{"compound": "AgCu₂GaS₄", "space_group": "Pmn2₁", "method": "r²SCAN", "remark": "doubtful: two programs disagree under PBEsol", "d_min(Ga–first shell) [Å]": 2.281, "first-shell Ga bond distance (max.) [Å]": 2.298}
{"compound": "Ga2SeSTe", "space_group": "Cc", "method": "r²SCAN", "d_min(Ga–first shell) [Å]": 2.299, "first-shell Ga bond distance (max.) [Å]": 2.568}
{"compound": "Ba2InGaO5", "space_group": "Cm", "method": "r²SCAN", "d_min(Ga–first shell) [Å]": 1.831, "first-shell Ga bond distance (max.) [Å]": 2.132}
{"compound": "Au₇In₂Ga₂", "space_group": "C2/m", "method": "PBEsol", "d_min(Ga–first shell) [Å]": 2.559, "first-shell Ga bond distance (max.) [Å]": 2.736}
{"compound": "GaAl₇P₂As₆", "space_group": "Pm", "method": "HSE06", "d_min(Ga–first shell) [Å]": 2.408, "first-shell Ga bond distance (max.) [Å]": 2.471}
{"compound": "MgGa₂SSe₃", "space_group": "P1", "system": "+2% uniaxial strain along [001], other dimensions held", "method": "HSE06", "remark": "doubtful: two programs disagree under PBEsol", "d_min(Ga–first shell) [Å]": 2.304}
{"compound": "Ga₂SeS", "space_group": "P2/m", "method": "PBEsol", "d_min(Ga–first shell) [Å]": 2.368, "first-shell Ga bond distance (max.) [Å]": 2.523}
{"compound": "Ga2SiSe", "space_group": "I-42d", "system": "+1.5% shear strain between [100] and [001]", "method": "HSE06", "remark": "doubtful: two programs disagree under PBEsol", "d_min(Ga–first shell) [Å]": 2.381}
{"compound": "Sr₃Ga₂As₄", "space_group": "C2/c", "method": "HSE06", "d_min(Ga–first shell) [Å]": 2.472, "first-shell Ga bond distance (max.) [Å]": 2.548}
{"compound": "Ga2STe2", "space_group": "Imm2", "method": "HSE06", "remark": "doubtful: two programs disagree under PBEsol", "d_min(Ga–first shell) [Å]": 2.227, "first-shell Ga bond distance (max.) [Å]": 2.227}
{"compound": "NiGa2S4", "space_group": "C2/m", "method": "rev-vdW-DF2", "d_min(Ga–first shell) [Å]": 2.237, "first-shell Ga bond distance (max.) [Å]": 2.342}